Calculated properties

[harmonic transition-state theory on r²SCAN+rVV10//rev-vdW-DF2] reaction Ir(C2H4)2(acac)* → Ir(C2H4)(acac)* + C2H4* on Ir(211) precovered with 2.2 B per nm², 1.82 nm² cell, acac: acetylacetonate (remark: the same calculation in rev-vdW-DF2 missed its lab check on clean surfaces' barriers; DFT didn't follow the whole path; may be too fast, as any rise to the separated fragments isn't counted): log10 of the reaction probability per collision from the gas (300 °C) = 0.0
[harmonic transition-state theory on RPBE//rev-vdW-DF2] dissociation of adsorbed CH₃CH₂I into CH₃CHI* and H* on Ru(0001) carrying 0.6 p-cymene per nm², 1.59 nm² cell, cymene: p-cymene (remark: any barrier to entering the layer is left out; only an estimate, as no saddle converged; further bonds break past the saddle): log10 of the reaction probability per collision from the gas (300 °C, if the layer doesn't block it) = -14.8
[harmonic transition-state theory on r²SCAN+rVV10//rev-vdW-DF2] WOCl₄* → WCl₄* + O* on the Si-terminated tetragonal WSi₂(112) surface with 4.8 CH₃/nm² preadsorbed, surface cell area 1.24 nm² (remark: the same calculation in rev-vdW-DF2 missed its lab check on clean surfaces' barriers; may be too fast, as any rise to the separated fragments isn't counted): log10 of the reaction probability per collision from the gas (300 °C, if the layer doesn't block it) = -6.7
[harmonic transition-state theory on r²SCAN+rVV10//rev-vdW-DF2] reaction Rh(EtCp)(cod)* → Rh(EtCp)* + cod* on Rh(211) precovered with 11.2 H per nm², 1.78 nm² cell, cod: 1,5-cyclooctadiene (remark: the same calculation in rev-vdW-DF2 missed its lab check on clean surfaces' barriers; the barrier may be too high, as the path starts above the reactants' lowest state; a lower path, on which other bonds change too, may exist; DFT didn't follow the whole path; the slab's lower magnetic state isn't used; may be too fast, as any rise to the separated fragments isn't counted): log10 of the reaction probability per collision from the gas (300 °C, if the layer doesn't block it) = 0.0